compound & space group & system & theory & remark & common logarithm of the vacancy content per matrix atom that puts half of the N in N–vacancy complexes at 100 °C & common logarithm of the vacancy content per matrix atom that puts half of the N in N–vacancy complexes at 400 °C & common logarithm of the vacancy content per matrix atom that puts half of the N in N–vacancy complexes at 800 °C \\
\hline
MoP & P-6m2 & N trapped at a vacancy of P & r²SCAN+rVV10 on rescaled r²SCAN geometries & not checked against measurements & -51.6 & -29.0 & -18.6 \\